DFT results

When a single gas-phase pair of neutral Na and Fe atoms (spin treatment: unrestricted, state: lowest found) is calculated with scalar-relativistic Hartree-Fock (remark: unlike r2SCAN's), the net number of unpaired electrons at 0.9 Å is 3, the net number of unpaired electrons at 1.2 Å is 3, the net number of unpaired electrons at 1.3 Å is 3, the net number of unpaired electrons at 1.6 Å is 5, the net number of unpaired electrons at 1.8 Å is 5 and the net number of unpaired electrons at 2 Å is 5.

We ran DLPNO-CCSD(T)/CBS//B3LYP-D4 plus ωB97M-V/SMD solvation on the aqueous cleavage of the Si-P bond of SiH2(OH)-PH2 (a cluster model of phosphorus-doped silicon) by HF (plus 3 explicit H2O, etchant conc. 1 M, proceeding associatively) (remark: this method missed its lab check; the change with temperature is unreliable) and found that its lg(k/s⁻¹) per bond from Eyring theory at 80 °C and c(etchant) = 1 mol/L is 1.4.